Formula	Space group	System	Method	Remark	Result	observed
Ge₃C	P3m1	-	DFT (LDA)	-	transverse speed of sound in a polycrystal 3.223 km/s; elastic Debye temperature 420.8 K	-
Ge₄SSe₃	Pm	+1% [001] uniaxial strain, lateral dimensions fixed	HSE06@PBE	-	calculated smallest direct gap 1.448 eV	-
SiSn	R3m	-	DFT-r2SCAN	doubtful: it includes the strain energy of another functional's geometry	formation energy 0.15 eV/atom	-
W	Im-3m	-	DFT-PBE	-	density of states within about 0.2 eV of the Fermi level 0.447 states/eV per atom; mean Fermi velocity 8.066 10⁵ m/s; shear modulus (Hill average) 152.1 GPa; Young's modulus (Hill average) 391.6 GPa; elastic constant C11 523.4 GPa; elastic constant C12 199.9 GPa	shear modulus = 160 GPa (bcc, polycrystal), Young's modulus = 406 GPa, C11 = 522.39 GPa (cubic, single crystal, 297 K), C12 = 198 GPa (cubic, single crystal, 293 K)
B₃PAsSb	P3m1	-	PET-OMat-S (machine-learned potential)	without LO-TO splitting	highest zone-center phonon 761 cm-1	-
MoSiC₂	P3m1	(10-10) biaxial strain, ε = +1%	r2SCAN+SOC	-	mean Fermi velocity 3.675 10⁵ m/s; energy relative to the unstrained cell 3.229 meV/atom; mean in-plane stress, positive in tension 4.408 GPa	-
In3Al5Sb8	Cm	+3% biaxial strain in the (010) plane	DFT-PBEsol	-	volume 32.4 Å³/atom	-
AuGaAl	F-43m	-	revPBE	-	density of states within about 0.2 eV of the Fermi level 0.306 states/eV per atom; mean Fermi velocity 10.99 10⁵ m/s	-
Nb₂C	P-3m1	(0001) biaxial strain, ε = +0.8%	DFT-PBEsol	-	lattice constant a 3.133 Å; lattice constant c 4.922 Å; density 7.852 g/cm³; mean distance to the nearest neighbour 2.187 Å; shortest distance from Nb to its first shell of neighbours 2.187 Å; longest distance from Nb to its first shell of neighbours 2.187 Å	unstrained Nb2C (Mo2C type, P-3m1): a = 3.122, c = 4.964 Å, density = 7.85 g/cm³ (x-ray)
HfTaMoSi₆	P2	-	MACE-MPA-0 (machine-learned potential)	-	volume 14.7 Å³/atom	-
WTa₂	I4/mmm	-	EAM (force field)	-	volume 17.2 Å³/atom	-
MgCdCl4	-	sheet	DFT-PBEsol	-	lattice constant a 3.702 Å; lattice constant b 6.443 Å; mean distance to the nearest neighbour 2.529 Å; height between the outermost atoms 2.850 Å; shortest distance from Cl to its first shell of neighbours 2.508 Å; longest distance from Cl to its first shell of neighbours 2.622 Å	-